First-principles data

Formula & Symmetry & Case & Method & Remark & Result \\
\hline
CH3OH adsorbed on Si-terminated ZrSi2(021) (c < a < b) & - & - & optB88-vdW//rev-vdW-DF2 & the same calculation in rev-vdW-DF2 missed its lab check & chemisorption or physisorption energy (negative if bound) -0.77 eV; formation energy E_f with respect to gaseous CH4, H2O and H2 0.38 eV \\
hydroxylated α-Al2O3(0001) surface with 5.1 terminal and 5.1 bridging OH groups per nm² & - & C atom (in C4H13N2Si; bonded to 3 H and N; one of 4 alike) of the adsorbed product of the step O-H* + SiH(NMe2)3 → O-SiH(NMe2)2* + HNMe2, at a coverage of 0.73/nm² & PBEsol ΔSCF on r2SCAN+rVV10 geometries & its lab check passed, but had no case like this; the product may have lower forms & C 1s binding energy (referenced to the vacuum level of the adsorbate-free surface, calibrated to one measured line) 290.60 eV \\
amorphous In-Ga-Zn-O (In:Ga:Zn = 2:1:1) & - & In atom (neighbours O at 2.08, 2.10, 2.12 and 2.14 Å; nearest metal Ga at 2.99 Å; 1.84 Å from the defect) at an O vacancy with one H 3.4 Å away (charge 0; as H on metal; the missing O was bonded to 3 In and 1 Zn; the metals nearest to the vacant site are Ga at 1.7 Å, In at 1.8 Å, In at 2.3 Å, Zn at 2.9 Å and In at 3.6 Å) & HSE06 on r2SCAN geometries & not checked against measurements; a learned potential made the glass; this method's Ga and In couplings were 30 to 70% too small in two measured radicals; the isotropic part lacks core polarization; this form is never the stable one in HSE06 & ¹¹⁵In isotropic hyperfine coupling constant 578 MHz; principal value of A(¹¹⁵In) with the smallest magnitude 549 MHz; ¹¹⁵In A-tensor principal value (middle by absolute value) 553 MHz; largest-magnitude eigenvalue of the In-115 hyperfine matrix 634 MHz \\
bulk AlAs (F-43m) in which Cd substitutes for 6.25% of the Al (N_Cd = 1.4×10²¹ cm⁻³) & - & periodically repeated neutral dopants, lattice constants fixed at the undoped r2SCAN values, no SOC & r²SCAN & the same calculation in HSE06 missed its lab check & calculated Δ(E_C − E_V) on doping for the host-like band edges -0.093 eV \\
α-cristobalite SiO2(101) with 4.9 single silanols per nm² & - & reaction B-O-H* + GaMe3 → B-O-GaMe2* + CH4 (next cycle's ligand exchange; following O-H* + BCl3 → O-BCl2* + HCl and then O-BCl2* + H2O → O-BCl(OH)* + HCl and then O-BCl(OH)* + H2O → O-B(OH)2* + HCl; the grafted B is bonded to one O of the surface), 1.63 nm² cell & transition-state theory on rev-vdW-DF2//r2SCAN+rVV10 & r2SCAN+rVV10 missed its lab check on barriers & decadic logarithm of the rate of passage over the barrier (s⁻¹ per empty site) starting from gas at 1 Torr and 100 °C -1.7; decadic logarithm of the rate of passage over the barrier (s⁻¹ per empty site) starting from gas at 1 Torr and 200 °C -1.4; decadic logarithm of the rate of passage over the barrier (s⁻¹ per empty site) starting from gas at 1 Torr and 300 °C -1.1; decadic logarithm of the rate of passage over the barrier (s⁻¹ per empty site) starting from gas at 1 Torr and 400 °C -0.9; decadic logarithm of the unimolecular rate constant (s⁻¹) for reaction of the adsorbed complex at 100 °C 2.3; decadic logarithm of the unimolecular rate constant (s⁻¹) for reaction of the adsorbed complex at 200 °C 4.5 \\
rhenium interstitial in amorphous Ru72B28 & - & optimized from starting points in the largest free-volume pockets, avg. over sites & RPBE on r2SCAN geometries & the same calculation in r2SCAN missed its lab check; a learned potential made the glass; single hops understate the barrier to diffusion & min E_m (single hop) 1.71 eV \\
elementary reaction AlH2(Cp)* → AlH2* + (Cp)* at the Al/Rh-terminated (110) face of RhAl & - & - & harmonic transition-state theory on r2SCAN+rVV10//rev-vdW-DF2 & the same calculation in rev-vdW-DF2 missed its lab check on barriers; an adsorbate's ring lies on the surface, and has nearly left its metal & log10 of the forward rate constant in s⁻¹ at 200 °C 8.9; log10 of the forward rate constant in s⁻¹ at 300 °C 9.8; log10 of the forward rate constant in s⁻¹ at 400 °C 10.4 \\
hexagonal tungsten monocarbide (WC) & P-6m2 & Sb atom occupying a C lattice site & r²SCAN & - & Sb Bader charge -0.15 e; magnetic moment on the Sb atom 0 Bohr magnetons; trace of the relaxation volume tensor 18.8 Å^3; shortest Sb-W interatomic distance 2.42 Å; shortest Sb-C interatomic distance 2.87 Å \\